Simulation summary

monoclinic ZrCu4Al8 (No. 12), Zn_{Al} defect (12-fold site), 1 out of 16
functional: r2SCAN+D3(BJ)
density of electronic states g(E) within roughly 0.4 eV on either side of the Fermi level: 0.286 states/eV per atom

tetragonal TaNbCu3Al3 (No. 99), Al_{Nb} (q = 0) defect, cell size N_atoms = 32
functional: r2SCAN
density of electronic states g(E) within roughly 0.4 eV on either side of the Fermi level: 0.445 states/eV per atom

orthorhombic HfZrCu6 (No. 25)
functional: r2SCAN+rVV10
density of electronic states g(E) within roughly 0.4 eV on either side of the Fermi level: 0.462 states/eV per atom

4Hb-TaSe2, Ni_{Ta} defect (site 2 of 2), 1 out of 12
functional: PBEsol
density of electronic states g(E) within roughly 0.4 eV on either side of the Fermi level: 0.607 states/eV per atom
largest on-site spin moment: 0.000 μB

In2PSb (P3m1), Te substituting for P, 1 in 9
functional: BEEF-vdW
density of electronic states g(E) within roughly 0.4 eV on either side of the Fermi level: 0.158 states/eV per atom

monoclinic Ti8C4O3 (No. 12), Si_{C} defect (site 3 of 3), 1 out of 8
functional: HSEsol
density of electronic states g(E) within roughly 0.4 eV on either side of the Fermi level: 0.329 states/eV per atom

tetragonal HfTiNi2Cu2Ga2 (No. 115), Va_{Ti} (q = 0) defect, cell size N_atoms = 32
functional: PBEsol
density of electronic states g(E) within roughly 0.4 eV on either side of the Fermi level: 0.504 states/eV per atom

cubic Ca3Ir4Sn4 (No. 217)
functional: PBEsol
density of electronic states g(E) within roughly 0.4 eV on either side of the Fermi level: 0.470 states/eV per atom
polycrystalline shear modulus in the Voigt-Reuss-Hill approximation: 27.79 GPa
VRH Young's modulus: 76.96 GPa
C11: 131.9 GPa
C12: 101.1 GPa
C44: 41.22 GPa